{"formula": "TiScN2", "sg": "P4/nmm, tetragonal", "xc": "r2SCAN", "D_calc [g/cm^3]": 4.84, "E_compound − E_competing phases [meV atom⁻¹]": 24, "crystal binding energy relative to isolated atoms [eV/atom]": 6.61, "DOS(EF) [per eV per atom]": 0.25}
{"formula": "Sr6HfO8", "sg": "Fm-3m", "case": "(111) surface", "xc": "r2SCAN", "r2SCAN-calculated energy of nondissociative adsorption of CH4 [eV]": -0.29}
{"formula": "LaLuB2O6", "sg": "Pmc21, orthorhombic", "xc": "r2SCAN", "E_form [eV/atom]": -3.32}
{"formula": "Mg4Cr3TiN8", "sg": "R-3m", "xc": "PBEsol", "largest atomic magnetic moment [Bohr magnetons]": 1.48, "magnetic polarization J [T]": 0.00, "absolute spin polarisation at the Fermi level [%]": 0.00, "FM stabilisation energy against the most favourable competing order [meV per magnetic atom]": -18}
{"formula": "Sr2CaAl2As2P2", "sg": "C2/c", "case": "carriers: holes", "xc": "HSE06", "HSE06 hole effective mass along the lightest direction [mₑ]": 0.21, "HSE06-calculated hole mass mh along the highest-mass direction [mₑ]": 1.04, "assured valence-band density of states effective mass at the HSE06 level [mₑ]": 0.49, "HSE06 hole complexity factor": 1.2, "assured HSE06 complexity factor for holes": 1.2, "minimum vertical separation between the two highest valence bands near the VBM (HSE06) [eV]": 0.25}
{"formula": "In3O4", "sg": "Fd-3m", "xc": "PBEsol", "calculated band gap Eg [eV]": 0.00}
{"formula": "(100) spinel Al2CdO4 surface", "sg": "Fd-3m, cubic", "xc": "r2SCAN", "surface formation energy [J/m²]": 1.45}
{"formula": "Cd3PbSi2O9", "sg": "P21/c, monoclinic", "xc": "r2SCAN", "E_form [eV/atom]": -1.95}